Calculated properties

bare Mo(110), reaction MoCl5 → MoCl4* + Cl* at a full inhibitor layer of butanethiol (bound by BuSH → C4H9S* + ½ H2; 5.9 per nm²), 1.54 nm² cell, gas at 10 Pa | transition-state theory on optB88-vdW//r2SCAN+rVV10 (remark: not checked against measurements; each molecule is taken to wait as the bound ion; from a constrained structure, not a true saddle; its electronic state is in doubt; the inhibitors move aside, over an unknown barrier; the top may be a constrained point on the way into the layer; with estimated vibrations) | log10 of the rate constant of the reverse reaction in s⁻¹ at 400 °C 2.2
AlN (P63mc), Mn on Al's site at the I2 stacking fault on (0001), charge -1 | r2SCAN | local magnetic moment on Mn in the site adjacent to the fault plane 4.21 μB | μ(Mn) far from the fault 4.26 μB
amorphous HfO2 with 6.7 OH per nm², reaction O-H* + Ru(EtCp)(NC4H4) → O-Ru(NC4H4)* + EtCpH (Ru(EtCp)(NC4H4) = (ethylcyclopentadienyl)(pyrrolyl)ruthenium), 1.19 nm² cell | ωB97M-V//r2SCAN+rVV10 (remark: r2SCAN+rVV10 missed its lab check on barriers; one patch of a glass that a learned potential made) | surface reaction barrier starting from the adsorbed state 2.91 eV | apparent barrier (transition state vs. separated reactants) 0.88 eV
HfO2 in the tetragonal P42/nmc structure with Er replacing 6.25% of the cations, charge-balanced by vacancies on 1.56% of the O sites, clamped to the polar phase's (111) plane at +2% biaxial strain, in its own lowest orientation, one quasi-random Hf30Er2O63 cell | r2SCAN (remark: not checked against measurements; the tetragonal cell is distorted, and is tetragonal only on average) | mean optical dielectric constant 4.62
benzene adsorbed on diamond(100)-(2×1), with one H on each dimer atom, coverage 0.99 per nm², intact | ωB97M-V//r2SCAN+rVV10 (remark: not checked against measurements) | E_slab+ads − E_slab − E_ads,free -0.49 eV
gaseous bis(hexafluoroacetylacetonato)palladium (Pd(hfac)2), Pd atom (bonded to 4 O), isolated molecule | HSE06 ΔSCF on r2SCAN+rVV10 geometries (remark: its lab check passed, but lacked some of these elements; its calibration, in a metal, may not carry over; functionals disagree widely; less sure for a transition metal in a compound) | vacuum-referenced Pd 3d5/2 core-level binding energy calibrated against one experimental peak 345.55 eV
nitrogen substituting for oxygen in amorphous indium gallium oxide with In:Ga = 1:1, at an O site originally bonded to Ga at 1.84 Å, Ga at 1.85 Å, In at 2.18 Å | DD-PBE0 (remark: a learned potential made the glass; not checked against measurements, and a related check on crystals missed; a single hole may be bound too weakly; one site in one model) | effective correlation energy U_eff 0.55 eV
YAl3N4 (Cm), interstitial Mg, an ordered alloy | DD-RSH-CAM (remark: a lower state may be missing; this method missed its lab check) | ε(2+/0) − E_v 3.52 eV | E_c − ε(2+/0) 0.75 eV
gaseous In(SiH3)3, name: tris(silyl)indium | binary-encounter-Bethe (BEB) theory on Hartree-Fock orbitals with an ωB97M-V threshold (remark: not checked against measurements) | total electron-impact ionization cross section Q_ion(70 eV) 17.7 Å² | total electron-impact ionization cross section Q_ion(100 eV) 16.4 Å² | total electron-impact ionization cross section Q_ion(200 eV) 12.3 Å² | total electron-impact ionization cross section Q_ion(500 eV) 7.02 Å² | total electron-impact ionization cross section Q_ion(1000 eV) 4.22 Å²
InP (F-43m), under a constant hydrostatic tension of 2 GPa, in tension along [111], other stresses relaxed, stress and strain counted from the hydrostatic state | r2SCAN | [1-10] lateral strain at a longitudinal tensile strain of 15% -1.5 % | [1-10] lateral strain at a longitudinal tensile strain of 16.2% -1.4 % | [1-10] lateral strain at a longitudinal tensile strain of 17.5% -1.3 %
ZrO2 in the tetragonal P42/nmc structure with Sr replacing 3.12% of the cations, charge-balanced by vacancies on 1.56% of the O sites, clamped to the polar phase's (111) plane at -1% biaxial strain, in its own lowest orientation, one quasi-random Zr31SrO63 cell | HSE06 on r2SCAN+rVV10 geometries (remark: not checked against measurements) | HOMO offset relative to the polar Pca2_1 film, with levels aligned at the anions -0.06 eV | CBO with respect to the polar Pca21 film, aligned at the anions 0.43 eV
O vacancy near the interface of Hf0.5Zr0.5O2 on SiO2 on Si(001), 3.7 Å into the amorphous Hf0.5Zr0.5O2 from interface 3, the second interface of SiO2 with Hf0.5Zr0.5O2, at a site bonded to 2 Hf + 1 Zr | HSE06 (remark: one site in one model) | total spin magnetisation in charge state 0 0.00 μB | shortest Hf-Hf distance across the vacancy in charge state 0 3.12 Å
[Ru(C2H8N2)(H2O)4]2+ cation in aqueous media, octahedral, singlet, ligand bound by 2 amine N; ligand, in any protonation state: ethylenediamine | ωB97M-V/SMD//B3LYP-D4 with no outer waters | Ru IAO atomic charge 0.82 e | intrinsic atomic orbital charge on the ethylenediamine ligand 0.54 e | average net charge per water ligand from IAO population analysis 0.16 e | q_IAO(most positive H) 0.434 e
reaction AlH2(CH=CH2)(g) + e⁻ → AlH2⁻(g) + C2H3(g) | CCSD(T)//ωB97X-D3(BJ) (remark: not checked against measurements) | thermochemical threshold E_th(0 K) 2.78 eV
RhCl(PF3)2(ads) → Rh(PF3)2(ads) + Cl(ads) on Rh(111) at a H precoverage of 5.1 nm⁻², 1.57 nm² cell | harmonic transition-state theory on optB88-vdW//rev-vdW-DF2 (remark: the same calculation in rev-vdW-DF2 missed its lab check on clean surfaces' barriers; may be too fast, as any rise to the separated fragments isn't counted) | log10 of the reactive sticking probability at 300 °C, assuming no blocking by the layer 0.0
H-transfer step from adsorbed SiH3Cl to the Cu(111) surface, SiH3Cl* → SiH2Cl* + H* | rev-vdW-DF2 (remark: this method missed its lab check) | E_TS − E_IS, with the adsorbed reactant as initial state 0.03 eV | E_TS relative to the gas-phase reactant -0.36 eV